Simulation summary

r2SCAN+rVV10 gives tetragonal (P42/nmc) HfO2 doped with W on 12.5% of the cation sites and charge-compensating vacancies on 6.25% of the cation sites (zero external stress, random alloy modelled by one Hf26W4O64 SQS) (remark: the tetragonal cell is distorted, and is tetragonal only on average) a mean net Bader charge of W of 3.13 e, a mean net Bader charge of Hf of 2.74 e and a mean net Bader charge of O of -1.31 e.